Simulation summary

zinc-blende SiGe (space group F-43m), B on Ge's site next to a vacancy of Si, an ordered alloy, net spin 0 μB at charge +1 and 1 μB at charge 0 by HISS + one-dimensional multiphonon theory with HSE06 coupling (remark: the carrier changes its orbital on the way; such values missed their lab check badly, and real capture can be far faster) → direct multiphonon hole capture cross-section at 300 K, charge state 0 2e-14 cm²
Si, complex formed by the H interstitial and Pd on a lattice site, net magnetization 1 μB (q = 0), 0 μB (q = -1) by r2SCAN + one-dimensional multiphonon theory with HSE06 coupling (remark: the spin is unsure; one vibration describes it poorly; such values missed their lab check badly, and real capture can be far faster) → direct multiphonon electron capture cross-section at 300 K, charge state 0 1.5e-15 cm²
GaN, W substituting for Ga, net magnetization 0 μB (q = +3), 1 μB (q = +2) by HISS + one-dimensional multiphonon theory with HSE06 coupling (remark: other routes probably dominate; the repulsion is overstated; such values missed their lab check badly, and real capture can be far faster) → direct multiphonon hole capture cross-section at 300 K, charge state +2 6.4e-24 cm²
corundum (Al₂O₃), C interstitial, net magnetization 1 μB (q = -1), 0 μB (q = -2) by HISS + one-dimensional multiphonon theory with HSE06 coupling (remark: depends on where the coupling is taken; such values missed their lab check badly, and real capture can be far faster) → direct multiphonon electron capture cross-section at 300 K, charge state -1 2.8e-19 cm²
beta-Si3N4 (space group P63/m), interstitial O, net spin 1 μB at charge -1 and 0 μB at charge -2 by DD-r2SCAN + one-dimensional multiphonon theory with HSE06 coupling (remark: one charge is never the lowest (negative U); the carrier changes its orbital on the way; one vibration describes it poorly; from an extrapolated curve; near or past the s-wave limit, so it only shows fast capture; such values missed their lab check badly, and real capture can be far faster) → direct multiphonon hole capture cross-section at 300 K, charge state -2 4.5e-14 cm²
α-quartz SiO₂ (space group P3₂21, trigonal), complex formed by an O vacancy defect and Hf substituting for Si, net magnetization 0 μB (q = 0), 1 μB (q = -1) by DD-r2SCAN + one-dimensional multiphonon theory with HSE06 coupling (remark: the same atoms are lower as another defect; from an extrapolated curve; such values missed their lab check badly, and real capture can be far faster) → direct multiphonon electron capture cross-section at 300 K, charge state 0 6.7e-16 cm²
4H-SiC (space group P63mc), Be on C's site, on the quasi-cubic site of C, net spin 0 μB at charge +2 and 1 μB at charge +1, in a metastable form at charge +1 by DD-r2SCAN + one-dimensional multiphonon theory with HSE06 coupling (remark: it has rearranged away from the named sites; one charge is never the lowest (negative U); such values missed their lab check badly, and real capture can be far faster) → direct multiphonon hole capture cross-section at 300 K, charge state +1 9e-22 cm²
ZnO, O vacancy defect, net magnetization 0 μB (q = +2), 1 μB (q = +1) by HISS + one-dimensional multiphonon theory with HSE06 coupling (remark: one charge is never the lowest (negative U); from an extrapolated curve; near or past the s-wave limit, so it only shows fast capture; such values missed their lab check badly, and real capture can be far faster) → direct multiphonon electron capture cross-section at 300 K, charge state +2 1.3e-11 cm²
m-HfO₂, Rh substituting for Hf, spin-polarized, total moment 0 μB at charge state -3 and 1 μB at charge state -4, not the lowest-energy structure but a metastable one at charge state -3 by HSE06 + one-dimensional multiphonon theory (remark: a lower electronic state was found; one charge is never the lowest (negative U); the repulsion is overstated; depends on where the coupling is taken; such values missed their lab check badly, and real capture can be far faster) → direct multiphonon electron capture cross-section at 300 K, charge state -3 2.2e-22 cm², direct multiphonon electron capture cross-section at 150 K, charge state -3 2.8e-24 cm², direct multiphonon electron capture cross-section at 450 K, charge state -3 1.7e-21 cm², nonradiative electron capture coefficient at 300 K, direct multiphonon emission, for a center initially in charge state -3 2e-15 cm³/s, thermal activation energy of σn near 300 K, electron capture at q = -3 0.14 eV
monoclinic ZrO₂, Te substituting for O, O site in a shell of 4 Zr, mean radius 2.21 Å, charge states +4 and +3 with net moments of 0 μB and 1 μB respectively by HISS + one-dimensional multiphonon theory with HSE06 coupling (remark: it has rearranged away from the named sites; one charge is never the lowest (negative U); an unsure charge correction; other routes probably dominate; such values missed their lab check badly, and real capture can be far faster) → direct multiphonon electron capture cross-section at 300 K, charge state +4 2e-16 cm²
Ge, complex formed by the vacancy and N on a lattice site, net magnetization 1 μB (q = 0), 0 μB (q = -1) by DD-r2SCAN + one-dimensional multiphonon theory with HSE06 coupling (remark: the spin is unsure; a lower electronic state was found; depends on the cell's size; from an extrapolated curve; near or past the s-wave limit, so it only shows fast capture; such values missed their lab check badly, and real capture can be far faster) → direct multiphonon hole capture cross-section at 300 K, charge state -1 2.3e-13 cm²
InGaZnO₄ (space group P2/m, monoclinic), complex formed by an In vacancy defect and Li substituting for Zn, ordered-cation cell, In site, coordination number 6 (O), d_avg = 2.19 Å, M = 2 μB (q = -2), M = 1 μB (q = -3) by HSE06 + one-dimensional multiphonon theory (remark: one charge is never the lowest (negative U); the pair isn't bound at some charges; from an extrapolated curve; near or past the s-wave limit, so it only shows fast capture; such values missed their lab check badly, and real capture can be far faster) → direct multiphonon hole capture cross-section at 300 K, charge state -3 7e-14 cm², direct multiphonon hole capture cross-section at 150 K, charge state -3 9.6e-14 cm², direct multiphonon hole capture cross-section at 450 K, charge state -3 6.1e-14 cm², hole capture coefficient Cp at 300 K by direct multiphonon capture, initial charge state -3 5.7e-07 cm³/s, Ea of the hole-capture cross-section σp(T) around 300 K (initial charge state q = -3) -0.01 eV
HfZrO₄ (space group Pc, monoclinic), Zr vacancy defect, spin-polarized, total moment 1 μB at charge state -3 and 0 μB at charge state -4, not the lowest-energy structure but a metastable one at charge state -4 by HSE06 + one-dimensional multiphonon theory (remark: one charge is never the lowest (negative U); the carrier changes its orbital on the way; the host also self-traps holes; from an extrapolated curve; near or past the s-wave limit, so it only shows fast capture; depends on where the coupling is taken; such values missed their lab check badly, and real capture can be far faster) → direct multiphonon hole capture cross-section at 300 K, charge state -4 9.4e-14 cm², direct multiphonon hole capture cross-section at 150 K, charge state -4 1.7e-13 cm², direct multiphonon hole capture cross-section at 450 K, charge state -4 6.4e-14 cm², hole capture coefficient Cp at 300 K by direct multiphonon capture, initial charge state -4 7e-07 cm³/s, Ea of the hole-capture cross-section σp(T) around 300 K (initial charge state q = -4) -0.02 eV
sinoite (Si₂N₂O), O vacancy defect, net magnetization 0 μB (q = +2), 1 μB (q = +1) by HISS + one-dimensional multiphonon theory with HSE06 coupling (remark: one charge is never the lowest (negative U); from an extrapolated curve; other routes probably dominate; such values missed their lab check badly, and real capture can be far faster) → direct multiphonon electron capture cross-section at 300 K, charge state +2 4.5e-21 cm²
beta-Ga₂O₃ (space group C2/m, monoclinic), C substituting for O, at the O site with 3 Ga neighbors (average distance 1.87 Å), spin moment 0 μB in the +2 charge state and 1 μB in the +1 charge state, with the +2 charge state in a metastable structure by HISS + one-dimensional multiphonon theory with HSE06 coupling (remark: one charge is never the lowest (negative U); a lower electronic state was found; the host also self-traps holes; the repulsion is overstated; such values missed their lab check badly, and real capture can be far faster) → direct multiphonon hole capture cross-section at 300 K, charge state +1 1.3e-20 cm²
CuAu-I ordered InGaAs₂, Ga vacancy defect, net magnetization 1 μB (q = -2), 0 μB (q = -3) by HSE06 + one-dimensional multiphonon theory (remark: depends on where the coupling is taken; such values missed their lab check badly, and real capture can be far faster) → direct multiphonon electron capture cross-section at 300 K, charge state -2 2.9e-18 cm², direct multiphonon electron capture cross-section at 150 K, charge state -2 1.2e-18 cm², direct multiphonon electron capture cross-section at 450 K, charge state -2 3.6e-18 cm², nonradiative electron capture coefficient at 300 K, direct multiphonon emission, for a center initially in charge state -2 1.7e-10 cm³/s, thermal activation energy of σn near 300 K, electron capture at q = -2 0.02 eV